Computed values

Compound & Symmetry & Method & Net magnetic moment [μB/atom] \\
\hline
Zr$_{2}$FeAl$_{3}$ & #194 & r2SCAN & 0.00 \\